Formula  Case  Theory  Remark  Result
amorphous SiO2 with 4.1 OH per nm²  reaction O-H* + RuO4 → O-RuO3(OH)* at a full inhibitor layer of butyl(dimethylamino)dimethylsilane (bound by SiMe2(nBu)(NMe2) + H* → SiC6H15* + C2H7N; 2.1 per nm²), less one molecule per cell,, 1.45 nm² cell, gas at 10 Pa  transition-state theory on HSE06-D3(BJ)//r²SCAN+rVV10  not checked against measurements; its electronic state is in doubt; one patch of a glass that a learned potential made; the product can fall back, so it assumes a further step that takes 1 s; the slab has a lower form; with estimated vibrations  log10(net TOF / s⁻¹) at 150 °C, without competing reactions -24.5; log10(net TOF / s⁻¹) at 250 °C, without competing reactions -22.2; log10(net TOF / s⁻¹) at 350 °C, without competing reactions -20.5
bare Cu(111)  reaction C4H9S* + NH3 → BuSH + NH2* at a full inhibitor layer of butanethiol (bound by BuSH → C4H9S* + ½ H2; 6.1 per nm²), 1.48 nm² cell, gas at 10 Pa  transition-state theory on rev-vdW-DF2//r²SCAN+rVV10  r2SCAN+rVV10 missed its lab check on layers' densities and losses; a higher saddle may lie on the way; other bonds change too  log10(net TOF / s⁻¹) at 150 °C, without competing reactions -19.0; log10(net TOF / s⁻¹) at 250 °C, without competing reactions -14.3; log10(net TOF / s⁻¹) at 350 °C, without competing reactions -11.6; log10(net TOF / s⁻¹) at 450 °C, without competing reactions -9.8
(0001) face of beta-Si3N4 carrying 6.0 silicon-hydrogen bonds and 6.0 NH groups per square nanometre  reaction BuSH → SBu* + H* (by S-H scission, opening one of the surface's Si-N bonds; BuSH = butanethiol), 1.50 nm² slab cell, gas phase at 10 Pa  transition-state theory on rev-vdW-DF2//r²SCAN+rVV10  this method missed its lab check on sticking probabilities; a lower path may exist; the product can fall back, so it assumes a further step that takes 1 s; with estimated vibrations  log10(net TOF / s⁻¹) at 150 °C, without competing reactions -21.9; log10(net TOF / s⁻¹) at 250 °C, without competing reactions -20.4; log10(net TOF / s⁻¹) at 350 °C, without competing reactions -19.3; log10(net TOF / s⁻¹) at 450 °C, without competing reactions -18.6
m-ZrO2(-111) hydroxylated with 4.5 bridging OH nm⁻²  reaction O-[C4H12NSi]* + Hf(NMe2)4 → O-Hf(NMe2)3* + [C4H12NSi]NMe2* (Hf(NMe2)4 = tetrakis(dimethylamido)hafnium) at a full inhibitor layer of bis(dimethylamino)dimethylsilane (bound by SiMe2(NMe2)2 + H* → SiC4H12N* + C2H7N; 2.3 per nm²), 1.33 nm² slab cell, gas phase at 10 Pa  transition-state theory on ωB97M-V//r²SCAN+rVV10  not checked against measurements; from a constrained structure, not a true saddle; the final products' energy is unknown; the reference layer relaxed to a lower form; with estimated vibrations  log10(net TOF / s⁻¹) at 150 °C, without competing reactions -44.7; log10(net TOF / s⁻¹) at 250 °C, without competing reactions -37.8; log10(net TOF / s⁻¹) at 350 °C, without competing reactions -33.0
pristine Mo(110)  reaction Hf(NMe2)4 → C8H23HfN4* + H* (by C-H scission; Hf(NMe2)4 = tetrakis(dimethylamido)hafnium) at a full inhibitor layer of acetic acid (bound by AcOH → C2H3O* + O* + ½ H2; 3.9 per nm²), 1.54 nm² slab cell, gas phase at 10 Pa  transition-state theory on rev-vdW-DF2//r²SCAN+rVV10  not checked against measurements; a product has no bond to the surface, and might desorb; assumes that the H is carried off; with estimated vibrations  log10(net TOF / s⁻¹) at 150 °C, without competing reactions -8.1; log10(net TOF / s⁻¹) at 250 °C, without competing reactions -7.7; log10(net TOF / s⁻¹) at 350 °C, without competing reactions -7.4
amorphous Al2O3 film surface with an areal OH density of 7.2/nm²  reaction [C6H6N]* + W(CO)6 → [C6H6N]W(CO)5* + CO at a full inhibitor layer of aniline (bound by aniline + OH* → C6H6N* + H2O; 4.5 per nm²), less one molecule per cell,, 1.11 nm² slab cell, gas phase at 10 Pa  transition-state theory on rev-vdW-DF2//r²SCAN+rVV10  not checked against measurements; one patch of a glass that a learned potential made; the slab has a lower form; with estimated vibrations  log10(net TOF / s⁻¹) at 150 °C, without competing reactions -20.6; log10(net TOF / s⁻¹) at 250 °C, without competing reactions -16.8; log10(net TOF / s⁻¹) at 350 °C, without competing reactions -14.2
pristine W(110)  reaction Hf(NMe2)4 → Hf(NMe2)3* + NMe2* (Hf(NMe2)4 = tetrakis(dimethylamido)hafnium) at a full inhibitor layer of butylphosphonic acid (bound by BuPO3H2 → PC4H10O3* + ½ H2; 5.4 per nm²), 1.48 nm² slab cell, gas phase at 10 Pa  transition-state theory on rev-vdW-DF2//r²SCAN+rVV10  not checked against measurements; a structure isn't fully relaxed; a surface atom is drawn up, over an unknown barrier; from a constrained structure, not a true saddle; its electronic state is in doubt; the final products' energy is unknown; the inhibitors move aside, over an unknown barrier; with estimated vibrations  log10(net TOF / s⁻¹) at 150 °C, without competing reactions -140.7; log10(net TOF / s⁻¹) at 250 °C, without competing reactions -115.1; log10(net TOF / s⁻¹) at 350 °C, without competing reactions -97.8
amorphous HfO2 film surface with an areal OH density of 6.7/nm²  reaction HfCl4 → HfCl3* + Cl* at a full inhibitor layer of benzenethiol (bound by PhSH + OH* → C6H5S* + H2O; 4.2 per nm²), 1.19 nm² slab cell, gas phase at 10 Pa  transition-state theory on optB88-vdW//r²SCAN+rVV10  not checked against measurements; one patch of a glass that a learned potential made; the product can fall back, so it assumes a further step that takes 1 s; with estimated vibrations  log10(net TOF / s⁻¹) at 150 °C, without competing reactions -15.8; log10(net TOF / s⁻¹) at 250 °C, without competing reactions -15.3; log10(net TOF / s⁻¹) at 350 °C, without competing reactions -15.0
bare TiN(100) slab  reaction Ru(EtCp)(dmpd) → Ru(EtCp)* + dmpd* (Ru(EtCp)(dmpd) = (2,4-dimethylpentadienyl)(ethylcyclopentadienyl)ruthenium) at a full inhibitor layer of butylphosphonic acid (bound by BuPO3H2 → PC4H10O3* + ½ H2; 5.6 per nm²), 1.78 nm² slab cell, gas phase at 10 Pa  transition-state theory on rev-vdW-DF2//r²SCAN+rVV10  not checked against measurements; a structure isn't fully relaxed; a surface atom is drawn up, over an unknown barrier; from a constrained structure, not a true saddle; its electronic state is in doubt; the final products' energy is unknown; with estimated vibrations  log10(net TOF / s⁻¹) at 150 °C, without competing reactions -131.3; log10(net TOF / s⁻¹) at 250 °C, without competing reactions -106.5; log10(net TOF / s⁻¹) at 350 °C, without competing reactions -89.6
amorphous TiO2 film surface with an areal OH density of 4.1/nm²  reaction [C4H10O3P]H* + Hf(NMe2)4 → [C4H10O3P]Hf(NMe2)3* + HNMe2 (Hf(NMe2)4 = tetrakis(dimethylamido)hafnium) at a full inhibitor layer of butylphosphonic acid (bound by BuPO3H2 + OH* → PC4H10O3* + H2O; 3.4 per nm²), 1.46 nm² slab cell, gas phase at 10 Pa  transition-state theory on rev-vdW-DF2//r²SCAN+rVV10  not checked against measurements; from a constrained structure, not a true saddle; one patch of a glass that a learned potential made; the separated products may be too high; with estimated vibrations  log10(net TOF / s⁻¹) at 150 °C, without competing reactions 3.9; log10(net TOF / s⁻¹) at 250 °C, without competing reactions 2.2; log10(net TOF / s⁻¹) at 350 °C, without competing reactions 0.9
pristine Ru(0001)  reaction HfI4 → HfI3* + I* at a full inhibitor layer of butanal (bound by butanal → C4H7O* + ½ H2; 3.8 per nm²), less one molecule per cell,, 1.57 nm² slab cell, gas phase at 10 Pa  transition-state theory on r²SCAN+rVV10  not checked against measurements; from a constrained structure, not a true saddle; the inhibitors move aside, over an unknown barrier; with estimated vibrations  log10(net TOF / s⁻¹) at 150 °C, without competing reactions 4.0; log10(net TOF / s⁻¹) at 250 °C, without competing reactions 3.9; log10(net TOF / s⁻¹) at 350 °C, without competing reactions 3.9
amorphous WO3 with 4.1 OH/nm² (model of the native oxide on W)  reaction O-H* + HfI4 → O-HfI3* + HI, 1.46 nm² slab cell, gas phase at 10 Pa  transition-state theory on r²SCAN+rVV10  this method missed its lab check on sticking probabilities; one patch of a glass that a learned potential made  log10(net TOF / s⁻¹) at 150 °C, without competing reactions 4.0; log10(net TOF / s⁻¹) at 250 °C, without competing reactions 3.9; log10(net TOF / s⁻¹) at 350 °C, without competing reactions 3.5; log10(net TOF / s⁻¹) at 450 °C, without competing reactions 3.0
Mo native oxide, modeled as a-MoO3 with 4.1 OH/nm²  reaction O-H* + HfCl4 → O-HfCl3* + HCl at a full inhibitor layer of 3-hexyne (bound by hexyne + H* → C6H11*; 2.7 per nm²), 1.46 nm² slab cell, gas phase at 10 Pa  transition-state theory on rev-vdW-DF2//r²SCAN+rVV10  not checked against measurements; from a constrained structure, not a true saddle; one patch of a glass that a learned potential made; the products lie above the transition state; with estimated vibrations  log10(net TOF / s⁻¹) at 150 °C, without competing reactions -4.1; log10(net TOF / s⁻¹) at 250 °C, without competing reactions -2.8; log10(net TOF / s⁻¹) at 350 °C, without competing reactions -2.0